First-principles data

Calculations on monoclinic Ba8NBi4F (C2/m) with AM05 (remark: doubtful) yield a hole eff. mass (directional harmonic avg.) of 0.550 mₑ.

With GFN1-xTB (tight binding), we obtain for HfSi4C5 (P3m1) (remark: doubtful) a hole eff. mass (directional harmonic avg.) of 2.248 mₑ.

With PBE+D3(BJ), we obtain for rhombohedral Mg2PBr (R3m) (remark: doubtful) a hole eff. mass (directional harmonic avg.) of 0.396 mₑ.

Calculations on rhombohedral Na2HCl (R-3m) with PBE+D2 yield a hole eff. mass (directional harmonic avg.) of 2.340 mₑ.